Computed values

Q: What does r2SCAN with a full core hole give for an O atom (neighbours Ga at 1.80 Å (which has 4 O), Zn at 1.96 Å (4 O), In at 2.16 Å (5 O)) in amorphous InGaZnO4 generated with a cooling rate of 3 K/ps (pristine, quenched model 1, 1 eV broadening, energies calibrated against the measured ZnO peak) (remark: not checked against measurements; a learned potential made the glass)?
A: The maximum cross-section σ_max of the 1st of 6 O K-edge absorption peaks is 0.87 Mb, the X-ray absorption cross-section σ at the 2nd of 6 O K-edge peaks is 0.87 Mb, the oxygen K-edge X-ray absorption cross section at peak 3 of 6 is 0.85 Mb, the O K-edge absorption cross section at the 4th of 6 peaks is 0.44 Mb, the O K-edge absorption cross section at the 5th of 6 peaks is 0.46 Mb and the O K-edge absorption cross section at the 6th of 6 peaks is 0.45 Mb.